DFT results

Q: What does r2SCAN give for Si incorporated on the Hf sublattice adjacent to C incorporated on the O sublattice in monoclinic hafnium(IV) oxide (space group P21/c, No. 14) (on the O site with 4 Hf neighbours at a mean 2.20 Å, net spin 1 μB at charge +1 and 0 μB at charge 0) (remark: it has rearranged away from the named sites; one charge is never the lowest (negative U); such barriers missed their lab check, and real ones can be far lower)?
A: The classical thermal barrier for electron capture from the 1D configuration-coordinate model, starting charge state +1 is 0.13 eV and the Marcus-theory energy barrier to electron capture, initial charge +1 is 0.09 eV.